Task: estimate the transition-state theory on r2SCAN+rVV10 result for one Ar atom on free-standing 1H-MoSe₂ monolayer containing one O_Se substitution in the upper Se sublayer (remark: not checked against measurements; bonds of the sheet break open; new bonds form within the sheet; assumes that the spin changes freely; rough, by a factor of ten or more; no tunnelling).
Answer: log10 of the rate of crossing the barrier through the sheet in s⁻¹ (per opening, from the gas at 1 bar, 25 °C) -138.1, log10 of the prefactor for crossing the barrier through the sheet in s⁻¹ (per opening, from the gas at 1 bar, 25 °C) 5.5, log10 of the rate of crossing the barrier through the sheet in s⁻¹ (per opening, from the gas at 1 bar, 400 °C) -57.9 and log10 of the prefactor for crossing the barrier through the sheet in s⁻¹ (per opening, from the gas at 1 bar, 400 °C) 5.8